First-principles data

- purple plague (AuAl$_{2}$), Bi on the Al site, 1 in every 32 substituted: SG4 (remark: doubtful) ΔE_sub 1.41 eV
- La2Pt3IrSn4 (C222, no. 21), neutral point defect V_La, 30-atom cell, from the pure elements: hybrid DFT (HSE06) (remark: doubtful: it includes the strain energy of another functional's geometry) formation energy 4.48 eV
- BaIn2Sb (P4mm, no. 99), neutral point defect V_Sb, 32-atom cell: DFT-PBEsol density of states within about 0.4 eV of the Fermi energy 0.372 states/eV per atom
- Zr4CuSe4S4 (F-43m, no. 216), (001) surface, 15.6 Å film: hybrid DFT (HSE06) WF 4.52 eV
- Hf3Zr2WSi6C12 (P31m, no. 157): DFT (LDA) density of states within about 0.4 eV of the Fermi energy 0.254 states/eV per atom
- TaCo (Cmcm), (010) surface, 8.3 Å film: DFT (r2SCAN) WF 3.84 eV
- Sc4IrNiCu2 (R-3m), Pt substituting for Ni, 1 in 4: DFT-PBEsol density of states within about 0.4 eV of the Fermi energy 0.667 states/eV per atom
- NiCuSn6 (R-3): BLYP density of states within about 0.4 eV of the Fermi energy 0.459 states/eV per atom
- CaAlSiH (P3m1, no. 156), (11-20) surface, 10.3 Å film: DFT (LDA) ionization potential 4.46 eV
- Sr3Pt4Zn4 (I-43m, no. 217), point defect Ba_Sr, 16.7% Ba: AM05 density of states within about 0.4 eV of the Fermi energy 0.362 states/eV per atom
- ordered Sn0.6Ge0.4Se2 (P-3m1, no. 164), neutral point defect V_Se (site 1 of 5), 45-atom cell, from the pure elements: rVV10 formation energy 1.15 eV
- NbFeSe2 (P21/c, no. 14): r²SCAN+D3(BJ) density of states within about 0.4 eV of the Fermi energy 0.359 states/eV per atom, spin polarization near E_F -17.92 %, highest spin moment of any atom 2.569 Bohr magnetons
- Pd4Au3Sn (I4/mmm, no. 139), (100) surface, 8.4 Å film: PET-OMAD-S (machine-learned potential) surface energy per unit area 1.36 J/m²
- Mg2Pb2SnS5 (C2/m, no. 12), point defect Ag_Mg, 1 in 6: hybrid DFT (HSE06) calculated width of the largest electronic gap close to E_F 0.575 eV, calculated HOMO-LUMO energy gap ΔE_HL 0.000 eV
- CrAlSe3 (P21/m), sheet, 1 layer: DFT (LDA) (remark: doubtful) hole conductivity effective mass (directional harmonic mean) 1.012 m_0
- VMoF6 (R-3, no. 148), neutral point defect v_Mo, 32-atom cell: DFT (r2SCAN) cell spin magnetic moment 14 Bohr magnetons, highest spin moment of any atom 1.894 Bohr magnetons